{"compound": "YNiC2", "space_group": "Amm2", "method": "r²SCAN", "V/N [Å3/atom]": 12.1}
{"compound": "BeSiO3", "space_group": "Aem2", "method": "r²SCAN", "theoretical density [g/cm^3]": 2.70, "energy relative to competing phases [meV/atom]": 26, "cohesion energy [eV atom⁻¹]": 6.39}